First-principles data

[r2SCAN] Ta2Se3 (P21/m), (10-1) surface, ending in Se over Se and Se: surface energy = 0.12 J/m²
[HSE06] orthorhombic strontium hexafluorozirconate (SrZrF6) (Cmme, orthorhombic), F vacancy, Wyckoff position 16o (0.19, 0.13, 0.74): transition level above valence band (+1/0) = 7.47 eV, transition level below conduction band (+1/0) = 1.25 eV, transition level above valence band (0/-1) = 7.49 eV, transition level below conduction band (0/-1) = 1.23 eV
[r2SCAN] Ga0.933B0.067P (P6_3mc, hexagonal), chemically disordered alloy: volume = 19.6 Å³ per atom
[r²SCAN with HSE06 band edges] monoclinic Ba2SrWO6 (C2/m, monoclinic), N-for-O substitution, Wyckoff 8j, x = 0.04, y = 0.27, z = 0.32: emission width at 300 K (electron capture at charge 0) = 0.77 eV